Calculated properties

1. Ag5CuSn2 [Immm]: r²SCAN (remark: doubtful: it includes the strain energy of another functional's geometry) formation energy per atom 0.1 eV atom⁻¹
2. Co12GdSi6 [R-3m]: PBE+U unit-cell parameter a 10.33 Å, unit-cell edge length c 7.762 Å
3. Mg6BSi2 [P-62m]: SevenNet-l3i5 (machine-learned potential) bulk modulus B 61 GPa
4. δ-zirconium dihydride [Fm-3m]: PBEsol average v_F 2.615 10⁵ m/s
5. Ge3Si11 [Imm2], under 1.5 GPa: r2SCAN+rVV10 reciprocal of the direction-averaged inverse hole effective mass 0.198 m_e
6. tribarium tungstate [R-3], (0001) biaxial strain, ε = -0.8%: PBEsol volume 18 A^3/atom
7. Fe2NiPt [Pmmm]: EAM (force field) minimum optical phonon frequency ω_min at the Γ point (imaginary modes negative) 93.07 cm⁻¹
8. Hf5N2Sc2Zr [Amm2]: PBE electronic density of states near the Fermi level (within about 0.2 eV) 0.626 states/eV per atom
9. MoO6W, nanosheet, biaxial in-plane strain ε = -1%: PBEsol (remark: doubtful) ionisation energy 8.8 eV
10. SnSiO4 [Cmmm], +1.6% uniaxial strain along [100]: PBEsol volume 10 A^3/atom
11. LiRu2Ta [Fm-3m]: PBE volume 14 A^3/atom
12. HfTi3N4 [Cmmm], +2% biaxial strain in the (001) plane: revTPSS computed band gap 0.0 eV
13. AsBr8Ta [P2/m]: r2SCAN+D3(BJ)-ATM (remark: without LO-TO splitting) highest Γ-point phonon frequency 252 cm⁻¹
14. NbO4Ta [Cmmm]: SevenNet-0 (machine-learned potential) minimum optical phonon frequency ω_min at the Γ point (imaginary modes negative) 65.43 cm⁻¹
15. BN2Sc [R3m]: PBE electron effective mass m* 1.38 m_e
16. SiSn [P6_3mc], +1% biaxial strain parallel to (0001), zero out-of-plane strain: GFN1-xTB (tight binding) elastic strain energy 2.400 meV atom⁻¹, mean in-plane stress (negative in compression) 1.366 GPa
17. KO10Sr2V3 [P4/mmm]: PBE+U largest local magnetic moment (spin contribution) 0.000 μ_B
18. Al3Mo [I4/mmm], [110] axis strained uniaxially by +1.6%: LDA electronic density of states near the Fermi level (within about 0.2 eV) 0.802 states/eV per atom, average v_F 2.858 10⁵ m/s
19. Mn2Sb2Al2O9 [Pbam]: PBE+U total magnetic moment per atom 0.5 Bohr magnetons per atom
20. PtS2Se2Sn [Pm]: PBE+D3(BJ) (remark: doubtful) static dielectric constant 22
21. BiMg [P-6m2]: r²SCAN (remark: doubtful: it relaxed to a cell whose proportions differ from the given one's by over 8%; without LO-TO splitting) highest Γ-point phonon frequency 191 cm⁻¹
22. CoNiPt2 [Cmmm], (010) biaxial strain, ε = +2%: PBE electronic density of states near the Fermi level (within about 0.2 eV) 1.315 states/eV per atom, average v_F 2.812 10⁵ m/s, spin polarisation in the vicinity of the Fermi level -67.89 %, largest local magnetic moment (spin contribution) 1.984 μ_B, elastic strain energy 8.540 meV atom⁻¹, mean in-plane stress (negative in compression) 4.780 GPa
23. KLiNb2O6 [R32], under 8 GPa: PBEsol relative volume change -5.288 %
24. yttrium hexaboride [Pm-3m]: PBEsol electronic density of states near the Fermi level (within about 0.2 eV) 0.123 states/eV per atom